AlGa (100) surface (space group C2/m), film 9.5 angstroms in thickness by r2SCAN → work function 4.10 eV